Simulation summary

MS2 run on PbMg₅S₃Se₃ (Cm), pressure: 8 GPa finished: cell volume per atom = 21.5 Å3/atom
GGA-PBE run on AlIn5N6 (P31m) finished: formation energy = -0.13 eV atom⁻¹
GGA-PBE run on Y3BiO4Se2 (Amm2) finished: calculated energy band gap = 1.74 eV
r²SCAN run on Ga2Al2SnO8 (C2/m), -1% biaxial strain in the (100) plane finished: longest center-to-vertex distance in the Ga coordination polyhedron = 2.068 Å, lattice strain perpendicular to the (100) planes = 1.127 %